First-principles data

MoSeTe in No. 156, +1.5% (0001) biaxial strain
functional: rev-vdW-DF2
volume: 23.5 Å³/atom